Task: estimate the DFT (PBEsol) result for YTi2Mn3 [P4/mmm] (on the lattice of YTi2Ru3) (remark: doubtful; without LO-TO splitting).
Answer: highest phonon wavenumber at q = 0 (without LO–TO splitting) 228 cm⁻¹

Q: What does PET-OMat-S (machine-learned potential) give for Cd5S2SeTe2 [R3m]?
A: The V/N is 30.8 Å³ per atom.